Calculated properties

| Crystal | Space group | Method | Remark | ΔE_mix vs. F-43m CsRbV2N4 and F-43m CsRbNb2N4 [meV per atom] |
|---|---|---|---|---|
| CsRbNbVN4 | F-43m, #216 | DFT-LDA | doubtful: the cell and its end members may not have kept one structure | 6.437 |